Compound & System & Method & Remark & Result \\
\hline
O vacancy with 2 added H atoms near the amorphous SiO$_{2}$/amorphous InGaZnO$_{4}$ interface & depth in a-SiO$_{2}$ = 5.6 Å, relative to interface 1 & r2SCAN & one site in one model; not checked against measurements & binding energy of 2 H relative to free atoms (positive = bound), in charge state +2 before and after 5.44 eV; binding energy of 2 H relative to free atoms (positive = bound), in charge state 0 before and after 5.12 eV \\
O vacancy with 2 added H atoms near the amorphous HfO$_{2}$/amorphous InGa$_{3}$Zn$_{2}$O$_{8}$ interface & depth in a-InGa$_{3}$Zn$_{2}$O$_{8}$ = 6.3 Å, relative to interface 1 & HISS & one site in one model; a nearby site is lower; a lower state of another sort isn't counted; a lower structure may be missing; the passivant doesn't stay bonded at the defect; the defect moves or rebonds away from this site; includes a wider rearrangement of the stack; not checked against measurements & energy required to remove 2 H as free atoms, with E$_{F}$ at the VBM of amorphous InGa$_{3}$Zn$_{2}$O$_{8}$ 12.52 eV; binding energy against dissociation into 2 free H atoms (positive = bound), at E$_{F}$ = E$_{V}$ + E$_{g}$/2 of amorphous InGa$_{3}$Zn$_{2}$O$_{8}$ 8.70 eV \\